Computed values

GaSrBaGeN (space group P2$_1$/m, #11)
functional: r²SCAN+rVV10
cell volume per atom: 24.8 Å^3/atom

Ag$_2$BaGeSeS$_3$ (space group Cm, #8)
functional: r²SCAN+rVV10
cell volume per atom: 24.0 Å^3/atom

C8H8N2S (space group P-1)
functional: r²SCAN+rVV10 shifted to the HSE06 gap
energy at which direct absorption first reaches 1 per micrometre: 3.01 eV
calculated onset energy in excess of the band gap E$_g$: 0.06 eV
energy at which direct absorption first reaches 10 per micrometre: 3.08 eV
589 nm absorption coefficient due to k-conserving transitions: 0.00 per μm
ideal solar conversion efficiency of a 0.5 micron thick PV cell without phonon-assisted absorption: 4.4 %

IrCoSc$_2$ (space group P4/mmm, #123)
functional: r²SCAN
density of states at the Fermi level: 0.24 per eV per atom